First-principles data

DFT-HSE06 predicts that an Y dopant on a Hf site (YHf) in ordered Hf0.5Zr0.5O2 in Pc, No. 7 (polar orthorhombic phase, Hf and Zr in alternate (001) planes, charge 0, spin 1/2, about C1 symmetry, nucleus: Zr with 7 O at 2.05 to 2.23 Å, 3.16 Å from the atom with the most spin) (remark: a lower, rearranged state exists; the defect's images may have set the spin's place) has an e²qQ/h (⁹¹Zr) of 17.4 MHz, a quadrupolar asymmetry parameter ηQ of 0.54, a net unpaired spin inside the atomic Voronoi polyhedron of -0.006 electrons, a l = 0 projected spin population in the atom's PAW sphere of -0.001 electrons and a d contribution to the site's PAW-sphere spin magnetisation of -0.005 electrons.
DFT-HSE06 gives Ta on Zr's site next to interstitial O in monoclinic ZrO2 in P21/c (charge 0, spin 1/2, about C1 symmetry, nucleus: Zr with 7 O at 2.06 to 2.30 Å, 3.12 Å from the atom with the most spin) (remark: this charge is never the stable one; the sign means little, as η is near 1) an e²qQ/h (⁹¹Zr) of 22.6 MHz and a quadrupolar asymmetry parameter ηQ of 0.91.